Simulation summary

Formula, Symmetry, System, Method, Remark, Result, measured
FeIr2Pt, I-4m2, "(100) surface, 7.6 Å film", DFT (r2SCAN), -, magnetic moment per atom 0.99 μB per atom, -
monoclinic LiAgCu₁₆, C2/m, -, hybrid DFT (HSE06), -, theoretical band gap 0.00 eV, -
tetragonal CoAlGe, P4/nmm, "(100) face, 9.7 Å film", DFT (PBEsol), -, magnetic moment per atom 0.00 μB per atom, -
monoclinic Zr₈CN₂, C2/m, "(001) face, 14.6 Å film", hybrid DFT (HSE06), doubtful: it includes the strain energy of another functional's geometry, surface formation energy 1.65 J m⁻², -
Ca2RhPdN, P4/mmm, "neutral Pd vacancy, 40-atom cell", optPBE-vdW, "doubtful: the average over energy may be far from the value at the Fermi level itself, and can even change the other way", electronic density of states near the Fermi level (within about 0.4 eV) 0.429 states/eV per atom, -
tetragonal V₃CrPt₄, I4/mmm, -, PET-OMat-S (machine-learned potential), -, bulk elastic modulus 212 GPa, -
cubic CdO (cadmium oxide), Fm3̄m, "(001) face, 16.5 Å film", DFT (LDA), doubtful: it includes the strain energy of another functional's geometry, surface formation energy 0.89 J m⁻², "CdO (Fm-3m): mean surface energy 0.5 J/m² (rough surface enthalpy from heat of dissolution of powder, heat of solution calorimetry)"
rhombohedral Ni₃Cu₃Al₂, R3m, "neutral aluminum on the copper site (next to 4 Al, 1 Cu and 3 Ni), 32-atom cell, from the pure elements", r2SCAN+rVV10, -, E_form -0.29 eV, -
tetragonal Sr₂ScIr₄Ge₃, P4̄m2, "aluminum atom occupying a germanium lattice site (4-fold site), 1 in 12", PET-OMat-S (machine-learned potential), -, ΔE_sub -0.28 eV, -
cubic TiFeCoGa, F4̄3m, "neutral vacancy on the cobalt sublattice, 32-atom cell, from the pure elements", DFT (PBEsol), -, E_form 2.03 eV, -
Ni (nickel), -, "substitutional lead, 1 in 27", PET-OMat-S (machine-learned potential), -, ΔE_sub 1.61 eV, -
hexagonal Nb₃SnS₆, P6₃22, -, hybrid DFT (HSE06), -, electronic density of states near the Fermi level (within about 0.4 eV) 0.255 states/eV per atom, -
Sc3Zr5N8, R-3m, "neutral Zr vacancy (site 2 of 3), 32-atom cell", r2SCAN+SOC, -, electronic density of states near the Fermi level (within about 0.4 eV) 0.212 states/eV per atom, -
hexagonal MgCuAs, P6₃mc, -, DFT (PBEsol), without LO-TO splitting, highest phonon wavenumber at q = 0 (without LO–TO splitting) 287 1/cm, -
tetragonal Ru₂CoAl₃, P4/mmm, "(101) face, 13.9 Å film", DFT (r2SCAN), -, theoretical band gap 0.00 eV, -
monoclinic RbCd₄P₂Bi, C2/m, -, vdW-DF-cx, -, electronic density of states near the Fermi level (within about 0.4 eV) 0.129 states/eV per atom, -
monoclinic CaGaI₃, C2/m, "(110) face, 12.9 Å film", TASK, -, ionisation energy 6.24 eV, -
BeZnTe2, Pmc21, "(010) surface, 21.4 Å film", HSE03, -, theoretical minimum direct band gap 2.553 eV, -
Sn5Ge3Si6, P1, "neutral Sn-on-Si antisite (next to 2 Ge, 1 Si and 1 Sn), 28-atom cell", DFT (r2SCAN), -, average outward relaxation of the first-neighbor shell around the defect 0.167 angstrom; maximum host-atom displacement Δr_max 0.182 angstrom, -
tetragonal La₂ScPt₃Si₄, P4̄m2, "neutral platinum on the silicon site (site 2 of 3), 30-atom cell", r2SCAN+SOC, -, electronic density of states near the Fermi level (within about 0.4 eV) 0.466 states/eV per atom, -
rhombohedral La₃Y₅S₈, R3̄m, "neutral vacancy on the yttrium sublattice (site 2 of 3), 32-atom cell", DFT (PBEsol), -, electronic density of states near the Fermi level (within about 0.4 eV) 0.421 states/eV per atom, -
monoclinic IrCo₂, C2/m, "(001) face, 11.6 Å film", GAM, -, electronic density of states near the Fermi level (within about 0.2 eV) 1.097 states/eV per atom; DOS spin polarization near EF -58.73 %; highest spin moment of any atom 1.996 μB, -
monoclinic Sn₂ZrF₈, C2/m, "gold atom occupying a tin lattice site, 1 in 6", hybrid DFT (HSE06), -, theoretical widest gap in the density of states around EF 3.249 eV; theoretical E_LUMO − E_HOMO 0.341 eV; net μ_spin per cell 1 μB; highest spin moment of any atom 0.491 μB, -
tr6-calcium disilicide, -, "neutral vacancy on the calcium sublattice, 24-atom cell, Si-rich", revTPSS, doubtful: it includes the strain energy of another functional's geometry, E_form 1.48 eV, -